compound; symmetry; theory; compression modulus [GPa]
SrNaSCl; R3m; PBEsol; 28